Computed values

4H-SiC [P6₃mc], point defect Ptᵢ, 4H phase, in the +2 charge state; r2SCAN meta-GGA (remark: such values missed their lab check); initial-state shift in C 1s core-electron binding energy (ΔCEBE) from its perfect-crystal value, for a single atom 1.8 Å from the defect center 2.45 eV; initial-state C 1s core-level binding-energy shift relative to the perfect crystal, averaged over 2 atoms 2.1 Å from the defect center 1.90 eV; initial-state C 1s core-level binding-energy shift relative to the perfect crystal, averaged over 2 atoms 3.0 Å from the defect center 0.81 eV; initial-state C 1s core-level binding-energy shift relative to the perfect crystal, averaged over 2 atoms 3.1 Å from the defect center 0.97 eV; initial-state shift in C 1s core-electron binding energy (ΔCEBE) from its perfect-crystal value, for a single atom 3.3 Å from the defect center 0.74 eV